Computed values

gas-phase reaction Sc(MeCp)3 + NH3 → Sc(MeCp)2(NH2) + MeCpH / ωB97M(2)//PBE0-D3(BJ) (remark: not checked against measurements; the barrier from the reactants' complex may be much higher) / activation enthalpy at 298 K (one step, from separated reactants) 28.2 kJ/mol
gas-phase abstraction Ru(cymene)(tmm) + OH → Ru(cyclo[C(C(CH3)2)CHCHC(CH3)CHCH])(tmm) + H2O, cymene: p-cymene, tmm: trimethylenemethane / PW6B95-D3(BJ)//ωB97X-D3(BJ) (remark: the same calculation in ωB97M-V missed its lab check on activation energies) / activation enthalpy at 298 K (from separated reactants, doublet path) -39.6 kJ/mol
abstraction TaF5(g) + CH3(g) → TaF4(g) + CH3F(g) / ωB97M-V//ωB97X-D3(BJ) (remark: this method missed its lab check on activation energies; strong spin-orbit coupling is left out) / activation enthalpy at 298 K (from separated reactants, doublet path) 149.4 kJ/mol
the gas-phase oxidative addition Mo(CH2CHCH2)Cp(CO) + SiH2Cl2 → Mo(CH2CHCH2)(SiH2Cl)CpCl(CO) / PBE0-D3(BJ)//ωB97X-D3(BJ) (remark: the same calculation in ωB97M-V missed its lab check on activation energies; part of the path wasn't followed, so the barrier may be higher) / activation enthalpy at 298 K (from separated reactants, singlet path) -33.1 kJ/mol
gas-phase reaction BH2F → BF + H2 / RPBE//PBE0-D3(BJ) (remark: the same calculation in ωB97M-V missed its lab check on main-group barriers) / activation enthalpy at 298 K (one step) 362.2 kJ/mol
gas-phase reaction Ti(OMe)3(OiPr) → Ti(OH)(OMe)3 + propene / PBE0-D3(BJ) (remark: not checked against measurements) / activation enthalpy at 298 K (one step) 244.4 kJ/mol / activation entropy at 298 K and 1 bar (one step) -1 J/(mol K)
gas-phase reaction SnMe3(OtBu) → SnMe3(OH) + Me2C=CH2 / CCSD(T)//PBE0-D3(BJ) (remark: not checked against measurements) / activation enthalpy at 298 K (one step) 252.3 kJ/mol
gas-phase reaction Ti(OtBu)4 + H2S → Ti(OtBu)3(SH) + tBuOH / r²SCAN-D4//PBE0-D3(BJ) (remark: not checked against measurements; the saddle lies below the separated products; the barrier from the reactants' complex may be much higher) / activation enthalpy at 298 K (one step, from separated reactants) 20.3 kJ/mol
the gas-phase ligand exchange Pt(MeCp)(CH3)3 + SiH2I2 → Pt(MeCp)(CH3)2I + SiH2ICH3 / PW6B95-D3(BJ)//ωB97X-D3(BJ) (remark: not checked against measurements; part of the path wasn't followed, so the barrier may be higher) / activation enthalpy at 298 K (from separated reactants, singlet path) 123.6 kJ/mol
abstraction HfF4(g) + SiH3(g) → HfF3(g) + SiH3F(g) / PW6B95-D3(BJ)//ωB97X-D3(BJ) (remark: the same calculation in ωB97M-V missed its lab check on activation energies; the saddle lies below the separated products; strong spin-orbit coupling is left out) / activation enthalpy at 298 K (from separated reactants, doublet path) 31.5 kJ/mol
gas-phase reaction Al(EtCp)(CH3)2 → AlH(CH3)2 + cyclo[C(CHCH3)CHCHCHCH] / ωB97M-V//PBE0-D3(BJ) in PySCF (remark: this method missed its lab check on main-group barriers; the saddle lies below the separated products; a bond opens before this saddle, over an unknown barrier) / activation enthalpy at 298 K (one step) 174.1 kJ/mol
vapor-phase H2 addition to MoO2Cl2 producing Mo(OH)2Cl2 / CCSD(T)//ωB97X-D3(BJ) (remark: not checked against measurements; its basis overbinds saddles with such heavy atoms, so the barrier is probably too low) / activation enthalpy at 298 K (from separated reactants, singlet path) 206.4 kJ/mol
gas-phase reaction WCl5 + SiH(OSiH3)3 → W(Si(OSiH3)3)Cl4 + HCl, second reactant: a molecular model of a hydride; surface modeled: silica / r²SCAN-D4//ωB97X-D3(BJ) (remark: not checked against measurements; another of the model's groups binds in the highest saddle, which may lie too low; strong spin-orbit coupling is left out) / activation enthalpy at 298 K (from separated reactants, doublet path) 92.8 kJ/mol
the gas-phase protolysis RuF5 + N2H4 → Ru(NH2NH)F4 + HF / PBE0-D3(BJ)//ωB97X-D3(BJ) (remark: the same calculation in ωB97M-V missed its lab check on activation energies) / activation enthalpy at 298 K (from separated reactants, quartet path) -100.1 kJ/mol
gas-phase reaction IrCl3 + NH3 → IrCl2(NH2) + HCl / ωB97M-V//PBE0-D3(BJ) in PySCF (remark: not checked against measurements; the products need a change of spin; the barrier from the reactants' complex may be much higher) / activation enthalpy at 298 K (one step, from separated reactants) 1.7 kJ/mol
abstraction SiH2Cl2(g) + SiCl3(g) → SiH2Cl(g) + SiCl4(g) / CCSD(T)//ωB97X-D3(BJ) (remark: the same calculation in ωB97M-V missed its lab check on activation energies) / activation enthalpy at 298 K (from separated reactants, doublet path) 80.4 kJ/mol
gas-phase reaction MoO2Br2 + Si(OH)(CH3)(OSiH3)2 → MoO2(OSi(CH3)(OSiH3)2)Br + HBr, second reactant: a molecular model of a silanol beside a methyl; surface modeled: a low-k organosilicate / ωB97M-V//ωB97X-D3(BJ) (remark: not checked against measurements) / activation enthalpy at 298 K (from separated reactants, singlet path) 23.5 kJ/mol
gas-phase reaction Ga(nPr)Cl2 → GaHCl2 + propene / r²SCAN-D4//PBE0-D3(BJ) (remark: the same calculation in ωB97M-V missed its lab check) / activation enthalpy at 298 K (one step) 163.3 kJ/mol
gas-phase reaction Si(OMe)4 + NH3 → Si(NH2)(OMe)3 + MeOH / ωB97M(2)//PBE0-D3(BJ) (remark: not checked against measurements; the barrier from the reactants' complex may be much higher) / activation enthalpy at 298 K (one step, from separated reactants) 120.0 kJ/mol
gas-phase reaction SiCl3(NiPr2) → SiHCl3 + iPrN=CMe2 / r²SCAN-D4//PBE0-D3(BJ) (remark: not checked against measurements) / activation enthalpy at 298 K (one step) 253.3 kJ/mol
SiCl4 + SiH4 → SiH3SiCl3 + HCl (silylation, gas phase) / CCSD(T)//ωB97X-D3(BJ) (remark: not checked against measurements) / activation enthalpy at 298 K (from separated reactants, singlet path) 277.9 kJ/mol
the gas-phase reaction TiCp(OiPr)3 → TiCp(OH)(OiPr)2 + propene / ωB97M(2)//PBE0-D3(BJ) (remark: not checked against measurements) / activation enthalpy at 298 K (one step) 240.9 kJ/mol
gas-phase ligand exchange Pt(MeCp)(CH3)3 + Zn(C2H5)2 → Pt(C2H5)(MeCp)(CH3)2 + Zn(C2H5)(CH3) / PW6B95-D3(BJ)//ωB97X-D3(BJ) (remark: not checked against measurements; a far lower saddle may exist) / activation enthalpy at 298 K (from separated reactants, singlet path) 156.1 kJ/mol
vapor-phase H2O addition to CrO2Cl2 producing CrO(OH)2Cl2 / CCSD(T)//ωB97X-D3(BJ) (remark: not checked against measurements; its basis overbinds saddles with such heavy atoms, so the barrier is probably too low) / activation enthalpy at 298 K (from separated reactants, singlet path) 146.3 kJ/mol
the gas-phase ligand exchange SiH2I2 + SiH2Cl2 → SiHClI2 + SiH3Cl / CCSD(T)//ωB97X-D3(BJ) (remark: not checked against measurements; its basis overbinds saddles with such heavy atoms, so the barrier is probably too low) / activation enthalpy at 298 K (from separated reactants, singlet path) 177.7 kJ/mol
the gas-phase reaction SnMe3(OEt) → SnHMe3 + MeCHO / ωB97M-V//PBE0-D3(BJ) (remark: not checked against measurements) / activation enthalpy at 298 K (one step) 203.0 kJ/mol / Gibbs energy of activation at 298 K and 1 bar (one step) 206 kJ/mol / Gibbs energy of activation at 500 K and 1 bar (one step) 206 kJ/mol / Gibbs energy of activation at 700 K and 1 bar (one step) 206 kJ/mol
gas-phase reaction Al(CH3CH(CH2)CH3)2Br → AlH(CH3CH(CH2)CH3)Br + CH3C(CH2)CH3 / PBE0-D3(BJ) (remark: the same calculation in ωB97M-V missed its lab check on main-group barriers; the saddle lies below the separated products) / activation enthalpy at 298 K (one step) 103.2 kJ/mol / activation entropy at 298 K and 1 bar (one step) -14 J/(mol K)
the gas-phase ligand exchange TaBr5 + SiH2Cl2 → TaBr4Cl + SiH2BrCl / ωB97M-V//ωB97X-D3(BJ) (remark: not checked against measurements) / activation enthalpy at 298 K (from separated reactants, singlet path) 62.8 kJ/mol
gas-phase reaction InH2(nPr) → InH + C3H8 / CCSD(T)//PBE0-D3(BJ) (remark: not checked against measurements) / activation enthalpy at 298 K (one step) 201.0 kJ/mol
gas-phase reaction GeH3(NEtMe) → GeH2 + HNEtMe / PBE0-D3(BJ) (remark: not checked against measurements) / activation enthalpy at 298 K (one step) 202.5 kJ/mol / activation entropy at 298 K and 1 bar (one step) -1 J/(mol K)
gas-phase reaction PH2(NHMe) → PH + MeNH2 / PBE0-D3(BJ) (remark: not checked against measurements; the products need a change of spin) / activation enthalpy at 298 K (one step) 221.9 kJ/mol / activation entropy at 298 K and 1 bar (one step) -2 J/(mol K)
gas-phase reaction SiCl3(CH2CH2CH3) + SiH3OH → SiCl2(OSiH3)(CH2CH2CH3) + HCl, second reactant: a molecular model of a lone silanol, in its smallest model; surface modeled: silica / CCSD(T)//ωB97X-D3(BJ) (remark: not checked against measurements; part of the path wasn't followed, so the barrier may be higher) / activation enthalpy at 298 K (from separated reactants, singlet path) 65.8 kJ/mol